formula & symmetry & case & method & result \\
\hline
Ca₃Ce₂UAs₆ & C2/m, #12 & - & HSE06 & computed band gap 0.00 eV \\
CsTl₃(SeO₃)₂ & P-3, #147 & - & r2SCAN & energy above hull (E_hull) 40 meV atom⁻¹; atomisation energy per atom 3.46 eV/atom; mass per unit volume 6.42 g/cm3; SOC-corrected formation energy -1.000 eV/atom \\
CaMgPtSn & Cmc2₁, #36 & - & r2SCAN & CIELAB lightness L* 73; colour parameter a* 3; CIE b* -1; CIELAB chroma 3 \\
RbNpI2Br6 & P-1 & - & r2SCAN+rVV10 & computed band gap 0.56 eV \\
HfTi2Bi & P4/mmm & - & r2SCAN & NN Ti–Bi separation 2.97 Å; NN Hf–Ti separation 3.00 Å \\
La₂RuAl₃ & R-3m, #166 & - & r2SCAN & reflectance dip wavelength 440 nm; reflectivity at the dip wavelength 53 % \\
Cs₂RbZrCl₆ & R-3m, #166 & - & r2SCAN+rVV10 & electron DOS mass mde 2.4 m_0; 300 K effective density of conduction-band states NC 9.6e+19 per cm³; energy offset of the next same-spin conduction band 0.00 eV; energy separation to the opposite-spin conduction band minimum 0.37 eV; effective mass of a hole (m*h) 11 m_0; hole DOS mass mdh 11 m_0 \\
RhPt & I4₁/amd, #141 & - & r2SCAN & magnetic moment 0.00 Bohr magnetons per atom \\
YbFeOSe & P6₃mc, #186 & - & HSE06 & computed band gap 1.48 eV \\
ZnB₃O₄(OH)₃ & P2₁/c, #14 & - & r2SCAN & b-axis hole mass mh,b 4.8 m_0; hole band mass in a direction inclined at 19° to [001] 8.0 m_0; hole mass 19° off the bc-plane normal 22 m_0 \\
Sr₂YCu₃O₇ & Pmmm, #47 & - & r2SCAN & formation energy per atom -2.08 eV/atom \\
VO(SO₄)·6H₂O & P-1, #2 & - & r2SCAN+U+rVV10 & average Bader volume per V atom 7.3 Å³; average Bader volume per H atom 1.6 Å³; average Bader volume per S atom 3.6 Å³; average Bader volume per O atom 16.9 Å³ \\
ScAu2Al & Fm-3m & - & r2SCAN & interband part of Im ε(ω) at a photon energy of 3 eV 10; interband part of Im ε(ω) at a photon energy of 5 eV 8.3 \\
Li₂CrCl₄ & C2/c, #15 & - & r2SCAN+U & modulus of rigidity 12.3 GPa; Young's modulus 32.3 GPa; transverse contraction ratio 0.31; mass per unit volume 2.40 g/cm3; bulk modulus under hydrostatic loading 28.7 GPa; universal anisotropic index 0.83 \\
Li₄EuN₂ & I4₁/amd, #141 & - & r2SCAN & atomic volume 13.2 Å³ per atom \\
CsCuFe₂I₈ & C2/m, #12 & - & r2SCAN+U+rVV10 & absolute value of eQV_zz/h at the copper nucleus 7.61 MHz; highest zero-field quadrupole resonance frequency of the Cu nuclei 3.95 MHz; Vzz(Fe) -1.57 ×10²¹ V/m²; asymmetry parameter of the electric field gradient at Fe 0.91 \\
TaRuRhIr & Pmmm, #47 & Ru-99 Mossbauer data & r2SCAN & Ru isomer shift δ (vs. Ru metal) -0.08 mm/s; Ru quadrupole coupling constant -0.07 mm/s; Vzz(Ru) -0.89 ×10²¹ V/m²; asymmetry parameter of the electric field gradient at Ru 0.94 \\
Sc₃NbN₄ & Cmmm, #65 & - & r2SCAN & ρλ along the worst axis 15.6 ×10⁻¹⁶ Ω m² \\
ScAgZn & P6₃/mmc, #194 & - & r2SCAN & reflectivity for light of wavelength 450 nm 50 %; reflectivity for light of wavelength 550 nm 53 %; reflectivity for light of wavelength 633 nm 57 %; reflectivity for light of wavelength 650 nm 59 % \\
CoFeGe2O6 & C2/c & - & r2SCAN+U & average electron effective mass 0.37 m_0 \\
Y₂₀Sn₁₂C & P2/m, #10 & - & r2SCAN & computed band gap 0.00 eV \\
C₇H₆ClNO₂ & P-1, #2 & - & r2SCAN with spin–orbit coupling & magnitude of the valence-band spin splitting 0.00 meV; valence-band spin-splitting coefficient α 0.00 eV Å; conduction-electron spin splitting 0.00 meV; spin-splitting parameter α of the conduction band 0.00 eV Å \\
BaCa₂Au₉ & R-3m, #166 & - & r2SCAN & volume-normalized absorption cross section of a small nanosphere in water (400–700 nm) 32 μm²/μm³; volume-normalized absorption cross section of a small nanosphere in water (700–1350 nm) 3.9 μm²/μm³ \\
Mg₃ZnPo₄ & P-43m, #215 & - & r2SCAN+rVV10 & average Bader volume per Mg atom 8.3 Å³; average Bader volume per Zn atom 19.0 Å³; average Bader volume per Po atom 59.1 Å³ \\